DFT results

LDA gives Ag4AuSn intermetallic in C2 (-3.6% uniaxial strain along [001], other dimensions held) an electronic density of states near the Fermi level (within about 0.2 eV) of 0.256 states/eV per atom and an axial stress under uniaxial loading (tensile positive) of -7.842 GPa.